Calculated properties

Q: What does MACE-MPA-0 (machine-learned potential) give for rock-salt ScN(110) surface [Fm-3m] (6.3 Å film)?
A: The specific surface energy is 2.27 J/m2.